Mn3FeCo2Ni6 in Pmm2, biaxial ε∥ = +2%, (001) plane; r²SCAN (remark: doubtful: it relaxed to a cell whose proportions differ from the given one's by over 8%); volume: 11.8 Å³ per atom